Compound; Case; Theory; Remark; Dissociation energy D_0 [eV]
gas-phase dissociation C5F10O⁺ → i-C3F7⁺ + CF3CO; parent molecule: perfluoro(3-methyl-2-butanone); ωB97M-V//ωB97X-D3(BJ); not checked against measurements; 2.07